SOGGA run on Mg8TiSi3O16 in Pm finished: effective mass of electrons = 0.64 m0
r2SCAN+rVV10 run on β-lead(II) oxide in Pbcm, (100) in-plane biaxial strain of +3.6% finished: effective mass of electrons = 0.36 m0
PBEsol run on SrLa2SnO6 in R3, +2% biaxial strain in the (0001) plane finished: effective mass of electrons = 0.54 m0
rev-vdW-DF2 run on C3H5NTe2 in P-1 (remark: doubtful) finished: effective mass of electrons = 1.18 m0
r2SCAN run on YGaAl2N4 in C2/m, same cell size and shape as InGaAl2N4 finished: effective mass of electrons = 0.46 m0
r2SCAN+D4 run on antimony pentachloride in P21/c finished: effective mass of electrons = 1.09 m0
EV93 run on BaRhO6Br in P312 finished: effective mass of electrons = 2.12 m0
mBEEF run on Ca3Sc2O6 in I4/mmm finished: effective mass of electrons = 1.66 m0
EV93 run on Mg2SnSiN4 in I-42m finished: effective mass of electrons = 0.26 m0
HSE06+D3 run on tellurobismuthite (bismuth telluride), +2.4% strain applied along the [0001] axis finished: effective mass of electrons = 0.12 m0; vs measured: unstrained Bi2Te3 (tetradymite, R-3m): electron mass 0.58 m_e (density-of-states)
rev-vdW-DF2 run on ZrSn2PtS8 in P3m1, under uniaxial strain of +3% in the [1-100] direction, other dimensions fixed (remark: doubtful) finished: effective mass of electrons = 0.59 m0
HSE06+D3(BJ) run on InSbS in C2/m finished: effective mass of electrons = 0.18 m0
r2SCAN run on Na2NiO2 in Immm, (100) in-plane biaxial strain of -0.5% finished: effective mass of electrons = 1.33 m0
HSE12 run on MgCd4S3Se2 in R3m finished: effective mass of electrons = 0.17 m0
LAK run on TlPbI3 in Cmcm, +2.4% biaxial strain in the (001) plane finished: effective mass of electrons = 0.41 m0
r2SCAN run on Ag2HgSnS2Te2 in Aem2 (remark: doubtful: the gap is so narrow that the bands may be inverted) finished: effective mass of electrons = 0.05 m0
r2SCAN run on zircon-type lutetium orthovanadate in I41/amd, under uniaxial strain of +1% in the [110] direction, other dimensions fixed finished: effective mass of electrons = 1.19 m0
HSE06+D3(BJ) run on N in P-1, -1.5% uniaxial strain along [010] finished: effective mass of electrons = 1.21 m0
TASK run on post-perovskite magnesium metagermanate in Cmcm, +1% (001) biaxial strain, out-of-plane dimension fixed finished: effective mass of electrons = 0.35 m0
r2SCAN+D3(BJ) run on C18H4F4N4S4 in P-1, P = 4.5 GPa finished: effective mass of electrons = 1.40 m0
rSCAN run on CsCl-type strontium sulfide finished: effective mass of electrons = 0.37 m0
rVV10 run on C12H10P2Te2 in P1 (remark: doubtful: it relaxed to a cell whose proportions differ from the given one's by over 8%) finished: effective mass of electrons = 2.36 m0
mTASK run on Mg4ZnS5 in R3m finished: effective mass of electrons = 0.35 m0
EV93 run on AlGa3S4Cl4 in Cm finished: effective mass of electrons = 0.55 m0